{"compound": "wurtzite GaN with 12.5% Ca and 12.5% Ti on the cation sublattice", "system": "fully relaxed, single Ga36Ca6Ti6N48 SQS", "method": "DFT-HSE06", "remark": "this method missed its lab check", "calculated band gap (counting any defect levels) [eV]": 2.63}
{"compound": "8-formula-unit SrTiO3 perovskite supercell with 2 Hf substituted for Ti", "system": "one quasi-random cell, stress-free, space group Cc", "method": "HSE06 on r2SCAN+rVV10 geometries", "remark": "not checked against measurements; functionals give different space groups", "calculated band gap [eV]": 3.75}
{"compound": "Lu-doped polar orthorhombic ZrO2 (Pca2₁) with Lu on 18.8% of cation sites and charge-compensating vacancies on 4.69% of O sites", "system": "fully relaxed, single Zr26Lu6O61 SQS", "method": "DFT-r2SCAN", "remark": "not checked against measurements; the polar phase is strongly distorted", "calculated band gap (counting any defect levels) [eV]": 4.05}
{"compound": "tetragonal (P42/nmc) Hf0.5Zr0.5O2 with Mn on 9.38% of the cation sites and compensating vacancies on 4.69% of the O sites", "system": "stress-free, one quasi-random Zr15Hf14Mn3O61 cell", "method": "DFT-HSE06", "remark": "not checked against measurements; the tetragonal cell is distorted, and is tetragonal only on average", "calculated band gap (counting any defect levels) [eV]": 3.98}
{"compound": "wurtzite AlN with Li on 4.17% of the cation sites and V on 4.17% of the cation sites", "system": "stress-free, one quasi-random Al44Li2V2N48 cell", "method": "HSE06 on r2SCAN+rVV10 geometries", "remark": "this method missed its lab check", "calculated band gap (counting any defect levels) [eV]": 2.24}
{"compound": "RP-type layered perovskite Ba3Zr2O7", "system": "stress-free, space group Cmcm", "method": "DFT-PBEsol", "remark": "this method missed its lab check; functionals give different space groups", "calculated band gap [eV]": 3.18}
{"compound": "polar orthorhombic (Pca21) ZrO2 with Ti on 6.25% of the cation sites", "system": "(111) film at +1% biaxial strain, one quasi-random Zr30Ti2O64 cell, uniform polarization reversal with oxygen crossing the cation planes, through Pbcm", "method": "HSE06 on r2SCAN+rVV10 geometries", "calculated band gap (at the transition state) [eV]": 4.69}
{"compound": "wurtzite-type Ga0.75Sc0.25N with gadolinium substituted on 2.08% of the cation sites", "system": "fully relaxed, single Ga35Sc12GdN48 SQS", "method": "r2SCAN+rVV10", "remark": "the same calculation in HSE06 missed its lab check; 4f levels left out", "calculated band gap (counting any defect levels) [eV]": 2.80}